Simulation summary

compound & space group & case & theory & remark & result \\
\hline
Sc₆O₃N₂ & No. 12 & - & r2SCAN & - & DOS within ~0.4 eV of E_F 0.363 states/eV per atom; arithmetic mean of the Voigt and Reuss shear moduli 110.6 GPa; Young's modulus (Voigt–Reuss–Hill average) 271.8 GPa; Sc₆N₅–Sc₆O₅ mixing energy (C2/m endmembers as reference) -65.21 meV per atom; Poisson's ratio ν_H in the Hill approximation 0.229; isotropic aggregate V_P 8.599 km s⁻¹ \\
TiTaCo₂Al₄ & No. 99 & substitutional zinc on the aluminum site (Zn_Al) (next to 4 Co and 4 Ti), x_Zn = 25% & WC & - & DOS within ~0.4 eV of E_F 0.730 states/eV per atom \\
Ba₂CaMgPt₄Ga₄ & No. 12 & - & PBEsol & - & DOS within ~0.4 eV of E_F 0.517 states/eV per atom; BaCaPt₂Ga₂–BaMgPt₂Ga₂ mixing energy (P3̄m1 endmembers as reference) 8.745 meV per atom \\
Mo₂Si₅C₇ & No. 160 & substitutional phosphorus on the silicon site (P_Si) (site 4 of 5), x_P = 5% & r2SCAN & - & DOS within ~0.4 eV of E_F 0.240 states/eV per atom \\
Ta₃Cu₂ & No. 139 & substitutional tungsten on the tantalum site (W_Ta) (14-fold site), x_W = 16.7% & MS-B86bl & - & DOS within ~0.4 eV of E_F 0.516 states/eV per atom \\
PtAgCu₆ & No. 123 & substitutional gold on the silver site (Au_Ag), 1 out of 4 & PBEsol & - & DOS within ~0.4 eV of E_F 0.289 states/eV per atom \\
Ni₆In₂C & No. 123 & - & PBEsol & - & DOS within ~0.4 eV of E_F 0.640 states/eV per atom \\
Pd₁₃Al₉ & No. 164 & substitutional gold on the palladium site (Au_Pd) (site 1 of 4), 1 out of 26 & HISS & - & DOS within ~0.4 eV of E_F 0.216 states/eV per atom \\
Mg14InBi & P4/mmm & neutral Mg vacancy (site 5 of 5), 32-atom cell & AM05 & - & DOS within ~0.4 eV of E_F 0.419 states/eV per atom \\
Ru2RhCo2Al5 & P1 & - & HSE06 & - & DOS within ~0.4 eV of E_F 0.207 states/eV per atom \\
CoNi6Ge & Cm & close pair & HSE06 & doubtful: the run may have ended in a false, metastable or unconverged electronic or spin state & DOS within ~0.4 eV of E_F 0.248 states/eV per atom; spin polarization near the Fermi level -13.04 %; net spin magnetic moment per cell 12.27 μB \\
CaRuFeSi2 & I-4m2 & Mo substituting for Fe, 1 in 5 & r²SCAN+rVV10 & - & DOS within ~0.4 eV of E_F 0.708 states/eV per atom \\